{"formula": "orthorhombic Sr5MgZn2", "sg": "Fmmm", "case": "neutral Mg monovacancy, 32-atom simulation cell", "xc": "HSE", "N(E) within ~0.4 eV of E_F [states/eV per atom]": 0.933}
{"formula": "tetragonal SrCu2As2 (100)", "sg": "P4/nmm", "case": "4.2 Å thick", "xc": "GGA-PBEsol", "N(E) within ~0.2 eV of E_F [states/eV per atom]": 0.421}
{"formula": "KNaSmTaO5", "sg": "P4/nmm", "case": "(100) surface, 5.7 Å film", "xc": "r²SCAN", "theoretical energy gap [eV]": 1.02}
{"formula": "orthorhombic AgC4N3 (silver tricyanomethanide)", "sg": "Ima2", "xc": "r2SCAN+D4", "hole effective mass m_h* harmonically averaged over directions [m_e]": 2.100}
{"formula": "tetragonal Sc4AsTe3", "sg": "I4/mmm", "xc": "r2SCAN+SOC", "N(E) within ~0.2 eV of E_F [states/eV per atom]": 0.508}
{"formula": "orthorhombic HgS (mercury sulfide)", "sg": "Pnma", "xc": "rev-vdW-DF2", "ΔE_f [eV per atom]": -0.17, "experimental value": "HgS (P3121): formation enthalpy = -58.2 kJ/mol (298 K, red form)"}
{"formula": "orthorhombic Hf2AlSi2", "sg": "Immm", "case": "neutral Al monovacancy, 30-atom cell, μ_i = μ_i(pure element)", "xc": "optB88-vdW", "remark": "doubtful: it includes the strain energy of another functional's geometry", "formation energy [eV]": 0.29}
{"formula": "orthorhombic Hf2ZrO (110)", "sg": "Pnna", "case": "9.4 Å thick", "xc": "GGA-PBEsol", "surface formation energy [J/m²]": 2.19}
{"formula": "rhombohedral MgCd3SeTe3", "sg": "R3m", "case": "neutral Cd self-interstitial, 32-atom simulation cell", "xc": "GW (G₀W₀@r2SCAN)", "theoretical widest gap in the density of states around E_F [eV]": 0.447, "theoretical gap between the highest occupied and lowest unoccupied levels [eV]": 0.440}
{"formula": "tetragonal Ti3Mo2Zn", "sg": "P4/mmm", "xc": "rMS-RPBEl", "remark": "doubtful: the average over energy may be far from the value at the Fermi level itself, and can even change the other way", "N(E) within ~0.2 eV of E_F [states/eV per atom]": 1.157}
{"formula": "cubic TiNiCuAl (110)", "sg": "F-43m", "case": "10.4 Å thick", "xc": "EAM (force field)", "surface formation energy [J/m²]": 1.39}
{"formula": "tetragonal TaMo4", "sg": "I4/mmm", "case": "Mn atom occupying a Mo lattice site (8-fold site), 1 in every 20 substituted", "xc": "DFT-LDA", "remark": "doubtful: it includes the strain energy of another functional's geometry", "energy of substitution [eV]": 1.01}
{"formula": "tetragonal Pd12InSb3", "sg": "P4/mmm", "case": "neutral In-on-Pd antisite (site 3 of 5), 32-atom simulation cell", "xc": "GGA-PBEsol", "N(E) within ~0.4 eV of E_F [states/eV per atom]": 0.529}
{"formula": "monoclinic Ge4Si (100)", "sg": "C2/m", "case": "H-terminated 17.2 Å slab", "xc": "PET-OMat-S (machine-learned potential)", "excess energy per unit surface area vs. the bulk and free H2 molecules [J/m²]": 0.355}
{"formula": "orthorhombic Mg5VRh6 (010)", "sg": "Cmmm", "case": "12.9 Å thick", "xc": "r2SCAN+rVV10", "work function φ [eV]": 4.05}
{"formula": "tetragonal LaCoNiP2 (100)", "sg": "I-4m2", "case": "5.7 Å thick", "xc": "BEEF-vdW", "work function φ [eV]": 3.66}
{"formula": "RhNiP", "sg": "P31m", "case": "S substituting for P (3-fold site), 1 in 9", "xc": "rVV10", "N(E) within ~0.4 eV of E_F [states/eV per atom]": 0.446}
{"formula": "Ta4W", "case": "(100)-cut slab, slab thickness ca. 7 Å, Miller indices {210} referred to the underlying cubic lattice", "xc": "r²SCAN", "N(E) within ~0.2 eV of E_F [states/eV per atom]": 0.870}
{"formula": "hexagonal LaIrSb (10-10)", "sg": "P-62m", "case": "6.5 Å thick", "xc": "HSE", "theoretical energy gap [eV]": 0.00}
{"formula": "tetragonal LiCu3Cl4", "sg": "I-42m", "xc": "PET-OMAD-S (machine-learned potential)", "ΔE_f [eV per atom]": -0.77}
{"formula": "Sc5SeS5", "sg": "P-1", "case": "(010) surface, 10.9 Å film", "xc": "OFR2", "remark": "doubtful: it includes the strain energy of another functional's geometry", "surface formation energy [J/m²]": 1.58}
{"formula": "hexagonal LaScO3 (lanthanum scandate)", "sg": "P-6m2", "case": "neutral La monovacancy, 45-atom simulation cell", "xc": "r²SCAN", "mean radial shift ⟨Δr⟩ of the defect's first neighbours (negative if inward) [Å]": 0.147, "maximum host-atom displacement Δr_max [Å]": 0.619}
{"formula": "monoclinic NbMoS2Se2", "sg": "C2/m", "case": "2D form, number of layers: 1", "xc": "rVV10", "N(E) within ~0.2 eV of E_F [states/eV per atom]": 0.616}
{"formula": "TaSnSe2", "sg": "P63/mmc", "case": "V substituting for Ta, 1 in 8", "xc": "HSE", "N(E) within ~0.4 eV of E_F [states/eV per atom]": 0.323}
{"formula": "Sr2Pd2Ag", "sg": "P4/mbm", "xc": "HSE", "N(E) within ~0.4 eV of E_F [states/eV per atom]": 0.383}
{"formula": "Na2SrThTe4", "sg": "P2/m", "case": "Cl substituting for Te (next to 3 Na, 1 Sr and 2 Th), 1 in 16", "xc": "LC-ωPBE", "theoretical gap between the highest occupied and lowest unoccupied levels [eV]": 4.652, "total magnetic moment per cell [μ_B]": 1, "largest single-site spin moment (m_max) [μ_B]": 0.258}
{"formula": "tetragonal CaIr2GaSi (100)", "sg": "P4/nmm", "case": "6.2 Å thick", "xc": "HSE", "N(E) within ~0.2 eV of E_F [states/eV per atom]": 0.289}
{"formula": "orthorhombic In4PAs3 (010)", "sg": "Pmn21", "case": "17.1 Å thick", "xc": "HSE", "mean nearest-neighbour distance [Å]": 2.599, "vertical distance between the film's topmost and bottommost nuclei [Å]": 15.51, "closest atom–atom distance [Å]": 2.555}
{"formula": "AuSb2S2", "sg": "P-1", "xc": "HSE12s", "N(E) within ~0.4 eV of E_F [states/eV per atom]": 0.186}
{"formula": "tetragonal Y2HfN3", "sg": "I4/mmm", "case": "Bi atom occupying an Y lattice site, 1 in every 10 substituted", "xc": "GGA-PBEsol", "energy of substitution [eV]": 5.86}
{"formula": "monoclinic Ta2CSe2", "sg": "C2/m", "xc": "r2SCAN-L", "N(E) within ~0.4 eV of E_F [states/eV per atom]": 0.232}
{"formula": "La2PtN2", "sg": "I4/mmm", "xc": "GGA-PBEsol", "remark": "without LO-TO splitting", "highest optical phonon frequency at Γ [1/cm]": 549}